Computed values

[HSE06] Se_N substitutional at an N dangling-bond site with two Si and one Ga neighbour, near a Si3N4/polar-face Al0.25Ga0.75N interface, a-Si3N4, 1.3 Å from interface 1 on metal-polar Al0.25Ga0.75N(0001) (remark: one site in one model; a metastable level; this method missed its lab check): thermodynamic charge transition level ε(+1/0) referenced to the Al0.25Ga0.75N valence band maximum = 1.20 eV